DFT results

At the HISS + transition-state theory with a kT/h prefactor level, a dangling bond on a Ga atom back-bonded to two As and one O, near the interface between Al2O3 and GaAs(001) terminated by Ga (0.8 Å into the GaAs from interface 1, the upper cation-terminated (001) face of GaAs against Al2O3, total charge +1, reaction: Ga-H + H on an anion → bare Ga + H2) (remark: one path at one site in one model; not checked against measurements) shows a log10 of the ZPE-corrected forward rate constant in s⁻¹ at 125 °C of 3.2 and a log10 of the ZPE-corrected forward rate constant in s⁻¹ at 400 °C of 7.4.